Calculated properties

Calculations on In3Pd2 (space group P-3m1) with r2SCAN yield a plasma frequency of 5.75 eV, a rms Fermi velocity of 9.73 ×10⁵ m/s, a resistivity times mean free path of 14.9 ×10⁻¹⁶ Ω m², a lowest plasma frequency of 4.75 eV, a highest plasma frequency of 6.19 eV and a resistivity times mean free path along best axis of 13.3 ×10⁻¹⁶ Ω m². With r2SCAN, we obtain for PtCoGe (space group P21/m) a plasma frequency of 4.42 eV, a rms Fermi velocity of 4.66 ×10⁵ m/s, a resistivity times mean free path of 15.1 ×10⁻¹⁶ Ω m², a lowest plasma frequency of 3.80 eV, a highest plasma frequency of 5.00 eV and a resistivity times mean free path along best axis of 12.7 ×10⁻¹⁶ Ω m².